At the ωB97X-D3(BJ) level, gaseous Ta(NEt)I3⁺ (doublet, cation of: (ethylimido)triiodotantalum) shows a largest I-Ta-N angle of 108 degrees.